According to optB86b-vdW, monoclinic Ba₂Ca₄Sr₃Mg₃ (C2/m, No. 12) (remark: doubtful: it includes the strain energy of another functional's geometry) has a mixing enthalpy with respect to P4/mmm Ba₂SrMg and P4/mmm Ca₂SrMg of 5.538 meV atom⁻¹.